DFT results

Ag2Cl (P-3m1); revPBE+D3(BJ); elastic-constant Debye temperature T_D 204.2 K
Mg6SSe4Te (P3m1); DFT (PBE); elastic-constant Debye temperature T_D 245.1 K
Na4BaS2Cl2 (P4/mmm); DFT (PBEsol); elastic-constant Debye temperature T_D 195.4 K
bcc iron; DFT (PBEsol); elastic-constant Debye temperature T_D 511.1 K [lab value: Debye temperature 467 K (α, bcc)]
ZnCdSSe (Pmm2); DFT (r2SCAN); elastic-constant Debye temperature T_D 245.7 K
Zn4MgS5 (R3m); DFT (PBE); elastic-constant Debye temperature T_D 344.9 K
Al2Co (Cmmm); DFT (PBE); elastic-constant Debye temperature T_D 515.5 K
Ga4InP3As2 (Cm); PET-OMAD-S (machine-learned potential); elastic-constant Debye temperature T_D 328.9 K